Formula; Symmetry; Case; Theory; Remark; Result; experiment
CoAg3Cu2; C2/m, No. 12; (100) facet, slab thickness = 12.3 Å; HSE12; -; magnetic moment 0.32 μB per atom; -
Mn4Co8Al2SnSi; C2/m, No. 12; -; DFT (LDA); doubtful: it includes the strain energy of another functional's geometry; formation energy from the elements -0.27 eV per atom; -
Sn3Bi6SbAs2; C2/m, No. 12; -; DFT (LDA); doubtful: it includes the strain energy of another functional's geometry; mixing enthalpy with respect to R-3m SnBi2Sb and R-3m SnBi2As 4.134 meV per atom; -
Pt3Sn; P63/mmc, No. 194; (0001) facet, slab thickness = 9.2 Å; DFT (r2SCAN); -; work function Φ 5.18 eV; -
NbMnIrAl; F-43m, No. 216; (110) facet, slab thickness = 4.3 Å; PET-OMat-S (machine-learned potential); -; surface energy 2.03 J/m²; -
Pd2Cu7; P-31m; -; DFT (PBEsol); -; "electronic density of states near the Fermi level (within about 0.2 eV) 0.374 states/eV per atom; G_H 56.32 GPa; Young's modulus (Voigt–Reuss–Hill average) 152.6 GPa; c11 266.5 GPa; c12 136.8 GPa; c13 120.2 GPa"; -
Ir8Pt; I4/mmm, No. 139; (100) facet, slab thickness = 16.3 Å; r2SCAN+rVV10; doubtful: it includes the strain energy of another functional's geometry; surface energy 3.63 J/m²; -
Mn5ZnGa4; P4/mmm; -; DFT (PBEsol); -; bulk elastic modulus 145 GPa; -
Sr3Fe2SnO9; P-3, No. 147; neutral V_{O} defect (next to 2 Fe), 45-site supercell, all Δμ = 0 relative to the elemental phases; DFT (r2SCAN); -; energy of formation 1.00 eV; -
TiV2Ir; F-43m, No. 216; -; TM; -; "electronic density of states near the Fermi level (within about 0.2 eV) 0.772 states/eV per atom; ⟨v_F⟩ 3.569 10⁵ m/s"; -
TiCoSi4; R-3m, No. 166; (11-20) facet, slab thickness = 7.2 Å; SevenNet-l3i5 (machine-learned potential); -; surface energy 1.57 J/m²; -
α-arsenic telluride; C2/m, No. 12; -; LC-ωPBE; -; "computed largest energy gap near the Fermi level 4.676 eV; computed energy separation between the highest filled and lowest empty states 4.676 eV"; band gap 1.0 eV (298 K)
CuZrI6; C2, No. 5; neutral V_{I} defect (next to 1 Zr), 32-site supercell, all Δμ = 0 relative to the elemental phases; HSE06+D3(BJ); doubtful: it includes the strain energy of another functional's geometry; energy of formation 1.06 eV; -
WMoS3Se; Pmc21, No. 26; two-dimensional crystal, 2 monolayers; rVV10; doubtful; CBM depth below vacuum 4.76 eV; -
Gd2Pd6In; P-3m1; -; DFT (PBEsol); -; "transverse elastic wave velocity in the polycrystal 1.520 km/s; elastic-constant Debye temperature T_D 193.7 K"; -
Sc2PtSn; P21/m; (010) surface, 6.6 Å film; MGGAC; -; computed energy band gap 0.00 eV; -
LaPdCuSn2; Cmme, No. 67; -; hybrid DFT (HSE06); -; electronic density of states near the Fermi level (within about 0.4 eV) 0.353 states/eV per atom; -
Sc2RuZn4; P4/nmm; Cu substituting for Zn, 1 in 16; AM05; doubtful: it includes the strain energy of another functional's geometry; ΔE_sub 0.46 eV; -
Hf3Ir3GaGe2; P-62m; (10-10) surface, 22.5 Å film; r2SCAN+D3(BJ)-ATM; -; work function Φ 4.12 eV; -
ScSH; P-6m2, No. 187; (11-20) facet, slab thickness = 3.5 Å; DFT (r2SCAN); -; VBM depth below vacuum 6.36 eV; -
HfNbVMoO6; R3, No. 146; -; SCAN+rVV10; doubtful: it includes the strain energy of another functional's geometry; formation energy from the elements -2.55 eV per atom; -
CsB3H3; Fm-3m, No. 225; Si_{B} defect, 1 out of 24; hybrid DFT (HSE06); doubtful: the cell's symmetry or starting geometry may have kept it from a lower structure; computed energy separation between the highest filled and lowest empty states 0.347 eV; -
Nb3MoRu; Cmcm, No. 63; (001) facet, slab thickness = 9.0 Å; hybrid DFT (HSE06); -; electronic density of states near the Fermi level (within about 0.2 eV) 0.636 states/eV per atom; -
D019 MoIr3; -; La_{Mo} defect, 1 out of 6; rMS-RPBEl; -; ΔE_sub 2.11 eV; -
HfTiS2Se2; P3m1, No. 156; Te_{S} defect (site 2 of 4), 1 out of 12; HSE06+D3(BJ); -; "computed largest energy gap near the Fermi level 0.498 eV; computed energy separation between the highest filled and lowest empty states 0.498 eV"; -
In2GaP2Sb; Cm, No. 8; -; DFT (r2SCAN); -; volume per atom 26.5 Å3/atom; -
Hf2TaAu; P4/mmm, No. 123; Mn_{Ta} defect, 1 out of 8; DFT (r2SCAN); -; electronic density of states near the Fermi level (within about 0.4 eV) 0.883 states/eV per atom; -
Zr5Te4; I4/m; Y substituting for Zr (12-fold site), 1 in 15; hybrid DFT (HSE06); -; electronic density of states near the Fermi level (within about 0.4 eV) 0.561 states/eV per atom; -
Cs2PbCl2Br2; I4/mmm, No. 139; (100) facet, slab thickness = 11.2 Å; DFT (PBEsol); -; surface energy 0.11 J/m²; -
MnPt3Cu; Cmcm, No. 63; (001) facet, slab thickness = 5.8 Å; hybrid DFT (HSE06); not the ground state; "electronic density of states near the Fermi level (within about 0.2 eV) 0.371 states/eV per atom; spin polarization ratio near the Fermi energy -15.12 %; maximum local spin moment 4.531 Bohr magnetons"; -
Ta6MnAl6; R-3m; -; PBEsol+DMFT; not the ground state; "largest screened d-shell local moment in the paramagnetic phase 2.500 Bohr magnetons; max. d-shell μ_inst 2.890 Bohr magnetons"; -
Li2AuSn2; Fddd, No. 70; Pt_{Au} defect, 1 out of 6; hybrid DFT (HSE06); -; ΔE_sub -0.67 eV; -